Computed values

Q: What does dielectric-dependent range-separated hybrid r2SCAN give for H on P's site in free-standing monolayer phosphorene?
A: The most stable charge with Fermi level in mid gap is 0.00 e, the highest stable charge is 0.00 e and the lowest stable charge is -1 e.